Computed values

With r2SCAN+D3(BJ), we obtain for zirconium disulfide (ZrS2) (space group P63mc) a cell volume per atom of 23.0 A^3/atom.
With PET-OMat-S (machine-learned potential), we obtain for Ti2RuGe2 (space group P4/mbm) a C44 of 87.02 GPa, an isotropic Poisson ratio (VRH) of 0.284, a polycrystalline longitudinal elastic wave velocity vl of 5.846 km/s, a polycrystalline transverse sound velocity of 3.209 km/s and a ΘD (elastic) of 425.8 K.